Formula  Space group  System  Theory  Remark  Formation energy [eV per atom]
NiPtGeSi  P2<sub>1</sub>/m  -  DFT (PBEsol)  -  -0.55
TiHfSi<sub>2</sub>  P2<sub>1</sub>/m  -  AM05  doubtful: it includes the strain energy of another functional's geometry  -0.88
Sc<sub>4</sub>AlYN<sub>6</sub>  Cm  -  DFT-LDA  -  -2.15
NbTaPdS<sub>6</sub>  Cm  sheet, layer number N = 1  SevenNet-l3i5 (machine-learned potential)  doubtful: it includes the strain energy of another functional's geometry  -0.81
PtCuAl3  P3m1  -  DFT (PBE)  -  -0.60
Pd2AuCu3Sn6  R3  -  DFT (PBEsol)  -  -0.26
Ga<sub>2</sub>InAl<sub>3</sub>N<sub>6</sub>  P1  -  MACE-MPA-0 (machine-learned potential)  -  -0.89
In<sub>2</sub>BrI  Amm2  -  DFT-LDA  -  -0.81